compound; case; method; remark; energy of the heaped or upright form relative to the flat-lying form [eV]
Bi_5 cluster on a 1T-PtSe2 monolayer; before reaction with the surface; r²SCAN+rVV10; this method missed its lab check; -1.09
a 4-atom Ni cluster on β-Si3N4(10-10) with 4.5 NH2 and 4.5 NH per nm²; unreacted with the surface; GGA-PBEsol; "the same calculation in r2SCAN+rVV10 missed its lab check; an atom lies within the surface; a lower flat form between the capping groups may have been missed"; -0.63